When monoclinic ordered Mg0.8Zn0.2O in C2/m is calculated with a photodiode's simulation (drift-diffusion, with HSE06's gap and AMSET on r2SCAN's bands), the bandwidth-efficiency product is 0.00 GHz and the quantum efficiency at 470 nm is 0.00 %.